Calculated properties

Compound; Theory; Remark; Hole barrier [eV]
a-ZrO2/BaTi interface; r2SCAN with HSE06 band edges; "a learned potential made the glass; doubtful"; 4.355
a-ZrO2/Nb3Cu interface; r2SCAN with HSE06 band edges; "a learned potential made the glass; doubtful"; 3.964
a-Al2O3/largely disordered Hf3Pd interface, with 7 interfacial O atoms per nm²; r2SCAN with HSE06 band edges; "a learned potential made the glass; doubtful"; 5.075
a-ZrO2/Sc3Si interface; r2SCAN with HSE06 band edges; "a learned potential made the glass; doubtful"; 4.333
a-ZrO2/largely disordered Ru3Lu interface, with 4.5 interfacial O atoms per nm²; r2SCAN with HSE06 band edges; "a learned potential made the glass; doubtful"; 3.729
a-Al2O3/Ta3Mn interface; r2SCAN with HSE06 band edges; "a learned potential made the glass; doubtful"; 4.381
a-HfSiO4/crystalline Hf3Ti interface, with 7 interfacial O atoms per nm²; r2SCAN with HSE06 band edges; "a learned potential made the glass; doubtful"; 4.858
a-HfSiO4/crystalline molybdenum monocarbide interface, with 2 interfacial O atoms per nm²; r2SCAN with HSE06 band edges; "a learned potential made the glass; doubtful"; 4.339
a-SiO2/Hf3V interface; r2SCAN with HSE06 band edges; "a learned potential made the glass; doubtful"; 5.682
a-Si0.7Ca0.3O1.03N0.44/gallium nitride insulator-semiconductor interface; r2SCAN with hybrid band edges; a learned potential made the glass; 0.478
crystalline Nb3TiN4 on amorphous Al2O3 with 7 O/nm² between them; r2SCAN with HSE06 band edges; "a learned potential made the glass; doubtful"; 2.513
a-ZrO2/largely disordered AlBa interface, with 2 interfacial O atoms per nm²; r2SCAN with HSE06 band edges; "a learned potential made the glass; doubtful"; 4.387
crystalline Ti3TaC4 on amorphous Al2O3 with 7 O/nm² between them; r2SCAN with HSE06 band edges; "a learned potential made the glass; doubtful"; 4.231
a-ZrO2/crystalline Ru3Pt interface, with 4.5 interfacial O atoms per nm²; r2SCAN with HSE06 band edges; "a learned potential made the glass; doubtful"; 2.696
a-SiO2/Mn3Co interface; r2SCAN with HSE06 band edges; "a learned potential made the glass; doubtful"; 4.932
a-Ge0.9Y0.1O1.95/gallium nitride insulator-semiconductor interface; r2SCAN with hybrid band edges; a learned potential made the glass; 2.16
monolayer BiOI on PtTe; r2SCAN+rVV10 with HSE06 band edges; this method failed a lab check: a barrier's change between two contacts, against spectra; 2.081
a-HfO2/largely disordered Zn3Hf interface, with 2 interfacial O atoms per nm²; r2SCAN with HSE06 band edges; "a learned potential made the glass; doubtful"; 4.197
a-HfO2/crystalline MoZrN2 interface, with 2 interfacial O atoms per nm²; r2SCAN with HSE06 band edges; "a learned potential made the glass; doubtful"; 3.69
crystalline Hf3WN4 on amorphous HfO2 with 7 O/nm² between them; r2SCAN with HSE06 band edges; "a learned potential made the glass; doubtful"; 3.329
a-HfO2/Ag3Ir interface; r2SCAN with HSE06 band edges; "a learned potential made the glass; doubtful"; 3.699
a-HfSiO4/largely disordered magnesium interface, with 7 interfacial O atoms per nm²; r2SCAN with HSE06 band edges; "a learned potential made the glass; doubtful"; 4.897
a-HfSiO4/crystalline TiVN2 interface, with 4.5 interfacial O atoms per nm²; r2SCAN with HSE06 band edges; "a learned potential made the glass; doubtful"; 2.835
amorphous Si0.7Y0.3O1.85 on GaN; r2SCAN with hybrid band edges; a learned potential made the glass; 1.406